PBE0 run on Al₂SbAs in R3̄m finished: calculated band gap = 1.24 eV
DFT-r2SCAN run on strontium calcium thallium oxide SrCa₂Tl₄O₉ in R32 finished: volume = 15.4 Å³ per atom